Computed values

formula  space group  case  theory  remark  result
thermal ALD of HfSi on Si-terminated HfSi(210) (axes b < c < a) from Hf(N(CH3)2)4, then SiH3N(CH3)2  -  doses: 10 Pa for 2 s then 100 Pa for 10 s, with 5 s purges  a mean-field microkinetic model on rev-vdW-DF2 (worse than guessing on published processes)  this model missed its lab check; growth from the precursor alone may be false; the model has no sink for the precursor's carbon, so any that stays limits growth; saturation is unsure, as dense layers rebuild the surface; no growth of HfSi, with solid C favoured; that may be false, as this functional puts deposition too far uphill; the precursor alone deposits more if its residues can form a compound  net Hf growth per cycle (300 °C) 0.00 atoms/nm²; net Si growth per cycle (300 °C) 0.0051 atoms/nm²
hydroxylated monoclinic HfO2(001), with 7.6 bridging OH per nm², then modified (OH replaced by Br: 5.7 per nm²)  -  recoil ejection of HfBr from the surface, kick along the outward surface normal applied to HfBr as a unit, bridging ligands included, 4 Hf-O, 1 Hf-Br and 1 Br-Hf surface bonds, Hf 2.67 Å beneath the topmost atom, 1.06 nm² supercell, T = 0 K  DFT (r2SCAN)  not checked against measurements  frozen-atom removal energy (to take neutral HfBr far away with every atom frozen) 18.73 eV
a-La₂Si₂O₇  -  reaction Si-O + HBr → Si-Br + H-O of one molecule with one Si-O bond, one 1.66 Å bond taken as typical, in a 118° Si–O–Si linkage with 4 O on the attacked Si and 2 Si on the leaving-group O, on reaching the transition state  r2SCAN+rVV10  a learned potential made the glass; other bonds change too; the highest of 3 saddles; a higher saddle may lie on the way  Bader charge of the attacked Si 3.22 e; Bader charge of the leaving O -1.61 e; Bader charge of the molecule's Br -0.27 e; Bader charge of the transferred H 0.28 e
c-boron nitride  -  Mg_B–Be_B center, charge -1, spin 1/2, about Cs symmetry, nucleus: B with 4 N at 1.53 to 1.57 Å, 2.75 Å from the atom with the most spin, mean of 2 alike  r2SCAN on HSE06 geometries  -  quadrupole coupling eQVzz/h of ¹¹B -0.40 MHz; net spin on the atom (in its Voronoi cell) -0.005 electrons
H-terminated Si₀.₅Ge₀.₅(100)-(2×1) with one H per dimer atom  -  etch step (*Si)2GeH2 → the surface without it + GeH2(g) (GeH2 leaving; once the site has reacted with 1 H2), at the Ge that starts bonded to H at 1.53, H at 1.54, Si at 2.39 and Si at 2.40 Å, whose 2.40 Å bond breaks, whose 2.39 Å bond breaks, 1.22 nm² cell  RPBE//r2SCAN+rVV10  r2SCAN+rVV10 missed its lab check on barriers; no saddle was found; one random arrangement of the alloy  activation barrier 3.25 eV
V_O with H and F added, near the amorphous HfO₂/amorphous SiO₂ interface  -  within non-crystalline HfO₂, 0.3 Å from interface no. 1  HISS  one site in one model; a lower structure may be missing; not checked against measurements  binding energy (positive if bound) relative to a free H atom and a free F atom (charge +2 before and after) 7.83 eV; binding energy (positive if bound) relative to a free H atom and a free F atom (Fermi level at the VBM of amorphous HfO2) 7.83 eV; binding energy (positive if bound) relative to a free H atom and a free F atom (Fermi level at mid-gap of amorphous HfO2) 7.83 eV
Al₂O₃ on the As-terminated (001) face of In₀.₅Ga₀.₅As  -  Al atom (bonded to 5 O at 1.84 to 2.21 Å and 1 As at 2.59 Å; bonded to the added O; 1.3 Å into the amorphous Al2O3 from the interface) at an As dangling bond (backed by one Al, one Ga and one In) with added OH (charge -2; 0.1 Å into the In0.5Ga0.5As from the interface) in a stack  PBEsol ΔSCF on HSE06 geometries  atoms' shifts narrowly missed their lab check; one small model of the interface; the alloy is an ordered stand-in; the passivant doesn't stay bonded at the defect; the defect has rebonded away from its first site; the frozen core made Al's shifts 12% off in test molecules  core-level Al 2p binding-energy shift (relative to the mean line inside the amorphous Al2O3 without the defect) -0.99 eV; initial-state part of the Al 2p shift (relative to the mean line inside the amorphous Al2O3 without the defect) -0.18 eV; final-state (screening) part of the Al 2p shift (relative to the mean line inside the amorphous Al2O3 without the defect) -0.81 eV
reaction Ni(tmeda)Cl₂* + AlI₂* → Ni(tmeda)Cl* + AlClI₂* on Al-terminated NiAl(100)  -  tmeda: tetramethylethylenediamine  rev-vdW-DF2  this method puts whole depositions too far uphill; an adsorbate has partly split  reaction energy (each species adsorbed separately) -0.20 eV
cubic zinc(II) selenide  -  Vac_Zn–Vac_Se center, charge-state-specific ground-state geometry  hybrid DFT (HSE06)  not checked against measurements  relaxation volume (charge -2, Fermi level at the valence band top) -37.8 Å³; relaxation volume (charge -2, Fermi level at the conduction band bottom) -60.9 Å³; slope of the formation energy with tensile biaxial strain in the (001) plane (charge -2, Fermi level at the valence band top) 125 meV/%; slope of the formation energy with tensile strain under uniaxial stress along [110] (charge -2, Fermi level at the valence band top, minimum over orientations) 39 meV/%; slope of the formation energy with tensile strain under uniaxial stress along [110] (charge -2, Fermi level at the valence band top, maximum over orientations) 86 meV/%
gas-phase dissociative electron attachment e⁻ + Co(CO)(NO)(py) → Co(CO)(py) + NO⁻  -  py: pyridine  r2SCAN-D4//ωB97X-D3(BJ)  not checked against measurements  thermochemical threshold energy at 0 K 1.94 eV
wurtzite gallium(III) nitride  #186  Vac_Ga–In_Ga center, overall spin moment 2 μB when the defect charge is +1, 3 μB when it is 0  DD-r2SCAN  the same atoms are lower as another defect; may be a broken-symmetry spin state; the spin is unsure; such values missed their lab check  relaxation energy (charge +1, from the geometry of charge 0) 0.56 eV; Huang Rhys factor (charge +1, from the geometry of charge 0) 16; effective phonon energy (charge +1, along the +1/0 configuration coordinate) 29 meV; relaxation energy (charge 0, from the geometry of charge +1) 0.42 eV; Huang Rhys factor (charge 0, from the geometry of charge +1) 12; effective phonon energy (charge 0, along the +1/0 configuration coordinate) 26 meV
Y/W co-substituted HfO₂ (monoclinic, P21/c) with cation fractions of 6.25% and 3.12%, respectively  -  zero external stress, random alloy modelled by one Hf₂₉Y₂WO₆₄ SQS  HSE06 on r2SCAN+rVV10 geometries  not checked against measurements  calculated band gap (counting any defect levels) 3.8 eV